trigonal Ca₆Cu₂Au (space group P3̄1m, #162)
functional: r2SCAN
density: 3.147 g/cm³
mean distance to the nearest neighbour: 2.902 Å
lattice constant a: 7.143 Å
lattice constant c: 6.742 Å
mean distance from Cu to its 6 nearest neighbours: 2.897 Å

BaSr3Pd2Au (space group R3m)
functional: r2SCAN
density: 6.161 g/cm³
mean distance to the nearest neighbour: 3.246 Å
lattice constant a: 5.320 Å
lattice constant c: 26.72 Å
mean distance from Sr to its 5 nearest neighbours: 3.266 Å
mean distance from Ba to its 5 nearest neighbours: 3.318 Å

CoMg2In2 (space group P4/mmm)
functional: r2SCAN
density: 4.906 g/cm³
mean distance to the nearest neighbour: 2.617 Å
lattice constant a: 4.885 Å
lattice constant c: 4.782 Å
mean distance from In to its 2 nearest neighbours: 2.443 Å
mean distance from Mg to its 2 nearest neighbours: 2.905 Å

Zr3Mn3Ir3SiGe2 (space group Imm2)
functional: HSE06
density: 11.26 g/cm³
mean distance to the nearest neighbour: 2.648 Å
lattice constant a: 4.356 Å
lattice constant b: 13.06 Å
lattice constant c: 6.162 Å
mean distance from Ge to its 8 nearest neighbours: 2.680 Å

monoclinic Co₂PdAu₅Ni₆ (space group C2, #5)
functional: PBEsol
density: 14.06 g/cm³
mean distance to the nearest neighbour: 2.506 Å
lattice constant a: 4.371 Å
lattice constant b: 19.85 Å
lattice constant c: 4.370 Å
β of the conventional cell: 103.4 °

orthorhombic Y₃ScIn₂N₆ (space group Pmmm, #47)
functional: r2SCAN
density: 6.410 g/cm³
mean distance to the nearest neighbour: 2.351 Å
lattice constant a: 3.361 Å
lattice constant b: 4.804 Å
lattice constant c: 10.03 Å
mean distance from Sc to its 6 nearest neighbours: 2.324 Å

orthorhombic Mg₆Si₃Ge (space group Amm2, #38)
functional: r2SCAN
density: 2.624 g/cm³
mean distance to the nearest neighbour: 2.617 Å
lattice constant a: 4.048 Å
lattice constant b: 9.716 Å
lattice constant c: 9.742 Å
mean distance from Si to its nearest neighbour: 2.357 Å

monoclinic Sr₄Cu₃Pd (space group Pm, #6)
functional: PBEsol
density: 4.442 g/cm³
mean distance to the nearest neighbour: 2.785 Å
lattice constant a: 7.450 Å
lattice constant b: 4.293 Å
lattice constant c: 7.964 Å
β of the conventional cell: 108.1 °

triclinic Si₃GeS₈ (space group P1, #1)
functional: r²SCAN+D3(BJ)
density: 2.465 g/cm³
mean distance to the nearest neighbour: 2.137 Å
lattice constant a: 5.874 Å
lattice constant b: 6.179 Å
lattice constant c: 7.886 Å
mean distance from Si to its 4 nearest neighbours: 2.134 Å

tetragonal RbK₂MoSe₄ (space group I4̄2m, #121)
functional: r2SCAN
density: 3.615 g/cm³
mean distance to the nearest neighbour: 2.724 Å
mean distance from K to its 4 nearest neighbours: 3.257 Å
mean distance from Rb to its 4 nearest neighbours: 3.392 Å

monoclinic BiSbGa₂O₆ (space group Cm, #8)
functional: HSE06
density: 7.113 g/cm³
mean distance to the nearest neighbour: 1.929 Å
lattice constant a: 10.53 Å
lattice constant b: 5.261 Å
lattice constant c: 5.310 Å
β of the conventional cell: 116.0 °

rhombohedral CsKO₈Br₂ (space group R3̄m, #166)
functional: HSE06
density: 3.244 g/cm³
mean distance to the nearest neighbour: 1.871 Å
lattice constant a: 6.082 Å
lattice constant c: 22.05 Å
mean distance from Br to its 4 nearest neighbours: 1.616 Å

monoclinic Ba₃Sr₃S₂Te₂Se₂ (space group P2/m, #10)
functional: r2SCAN
density: 4.527 g/cm³
mean distance to the nearest neighbour: 3.222 Å
lattice constant a: 7.992 Å
lattice constant b: 4.650 Å
lattice constant c: 11.37 Å
β of the conventional cell: 90.67 °

triclinic Cu₄Hg₂Si₂S₄TeSe₃ (space group P1, #1)
functional: HSE06
density: 5.765 g/cm³
mean distance to the nearest neighbour: 2.296 Å
lattice constant a: 6.692 Å
lattice constant b: 6.757 Å
lattice constant c: 8.030 Å
mean distance from Se to its 4 nearest neighbours: 2.480 Å

Ba2CuO2IBr (space group I4mm)
functional: r2SCAN
density: 5.654 g/cm³
mean distance to the nearest neighbour: 2.633 Å
mean distance from I to its 5 nearest neighbours: 3.526 Å

tetragonal Ti₂TaNbTe₂ (space group P4mm, #99)
functional: r²SCAN+D3(BJ)
density: 8.259 g/cm³
mean distance to the nearest neighbour: 2.824 Å
mean distance from Nb to its 14 nearest neighbours: 3.066 Å
mean distance from Ta to its 14 nearest neighbours: 3.069 Å

monoclinic Sc₃Cu₃Se₄S₂ (space group Cm, #8)
functional: HSE06
density: 4.821 g/cm³
mean distance to the nearest neighbour: 2.404 Å
lattice constant a: 6.682 Å
lattice constant b: 11.58 Å
lattice constant c: 6.281 Å
β of the conventional cell: 90.11 °

trigonal Ti₉Al₃CN₂ (space group P3̄m1, #164)
functional: r2SCAN
density: 4.322 g/cm³
mean distance to the nearest neighbour: 2.234 Å
lattice constant a: 5.846 Å
lattice constant c: 7.163 Å
mean distance from N to its 6 nearest neighbours: 2.061 Å
mean distance from C to its 6 nearest neighbours: 2.080 Å

orthorhombic Ni₃Fe₃Cu₂ (space group Cmmm, #65)
functional: PBEsol
density: 8.905 g/cm³
mean distance to the nearest neighbour: 2.457 Å
lattice constant a: 6.880 Å
lattice constant b: 7.249 Å
lattice constant c: 3.520 Å
mean distance from Cu to its 12 nearest neighbours: 2.495 Å

monoclinic TaMoAs₄ (space group P2/m, #10)
functional: r2SCAN
density: 9.106 g/cm³
mean distance to the nearest neighbour: 2.576 Å
lattice constant a: 7.762 Å
lattice constant b: 3.378 Å
lattice constant c: 8.638 Å
β of the conventional cell: 111.8 °

CdN6 (space group C2)
functional: r2SCAN
density: 3.302 g/cm³
mean distance to the nearest neighbour: 1.321 Å
lattice constant a: 13.89 Å
lattice constant b: 5.365 Å
lattice constant c: 5.418 Å
β of the conventional cell: 101.8 °
measured: CdN6 (Pbca): density = 3.24 g/cm³

orthorhombic Ta₃NbO₈F₄ (space group Pmm2, #25)
functional: HSE06
density: 5.764 g/cm³
mean distance to the nearest neighbour: 1.934 Å
lattice constant a: 5.614 Å
lattice constant b: 7.639 Å
lattice constant c: 5.641 Å
mean distance from Ta to its 6 nearest neighbours: 1.966 Å

monoclinic SnGe₂S₃ (space group P2₁/m, #11)
functional: PBEsol
density: 4.548 g/cm³
mean distance to the nearest neighbour: 2.454 Å
lattice constant a: 5.553 Å
lattice constant b: 3.724 Å
lattice constant c: 12.79 Å
β of the conventional cell: 96.15 °

Sc8Ag4ZnCd3 (space group Fmm2)
functional: r2SCAN
density: 6.038 g/cm³
mean distance to the nearest neighbour: 2.952 Å
lattice constant a: 6.907 Å
lattice constant b: 9.769 Å
lattice constant c: 19.46 Å
mean distance from Zn to its 14 nearest neighbours: 3.185 Å